First-principles data

MgO (magnesium oxide), point defect C_Mg
functional: DD-RSH-CAM
d_min(C–O), q = +2: 1.27 Å
off-center displacement of C (charge state +2): 0.99 Å
d_min(C–O), q = +1: 1.38 Å
off-center displacement of C (charge state +1): 0.76 Å
d_min(C–O), q = 0: 1.19 Å
off-center displacement of C (charge state 0): 0.49 Å

rutile TiO2 (P42/mnm), interstitial C
functional: hybrid DFT (HSE06)
remark: this charge state isn't settled
d_min(C–O), q = +4: 1.28 Å
d_min(C–O), q = +3: 1.28 Å

ordered Hf0.5Zr0.5O2 (P21), point defect C_i, atomically ordered alloy
functional: DFT (r2SCAN)
d_min(C–O), q = +4: 1.28 Å
d_min(C–O), q = +2: 1.29 Å
d_min(C–O), q = -1: 1.38 Å
d_min(C–O), q = -2: 1.47 Å